First-principles data

When Y3Fe6Al2 in Im-3m is calculated with GGA-PBE, the magnetic moment per atom is 0.9 Bohr magnetons per atom.

We ran DFT-LDA on MgZnO2 in P4/mmm, No. 123 (under uniaxial strain of +2% in the [100] direction) and found that its min. optical phonon freq. at Γ (imag. as negative) is 179.2 cm^-1 and its mean electronic dielectric constant ε∞ is 4.173.

When InGa2Al2Sb5 in Cm, No. 8 is calculated with DFT-LDA, the formation energy per atom is -0.1 eV atom⁻¹.

We ran revPBE on zinc-blende cupric oxide and found that its calculated band gap Eg is 0.0 eV.